First-principles data

| compound | space group | system | theory | remark | result |
|---|---|---|---|---|---|
| monoclinic ZrO2 | P21/c | Os on Zr's site, charge 0, spin 1, about C1 symmetry, nucleus: Zr with 7 O at 2.05 to 2.26 Å, 3.19 Å from the atom with the most spin | HSE06 | not checked against measurements | quadrupolar coupling constant of ⁹¹Zr -21.8 MHz; asymmetry of the EFG tensor 0.75 |
| clean Cu(111) surface | - | Cl atom (bonded to 3 Cu of the surface; one of 2 alike) of the adsorbed product of the step SiH2Cl* → SiH2* + Cl* (earlier: SiH2Cl2 dissociates at its bond to Cl), adsorbed at a surface density of 1.14 × 10¹⁴ per cm² | r2SCAN ΔSCF on r2SCAN+rVV10 geometries | its lab check passed, but had no case like this; the product may have lower forms | Cl 2p3/2 core-level binding energy (CLBE, Fermi-level reference, aligned to one measured peak) 198.24 eV |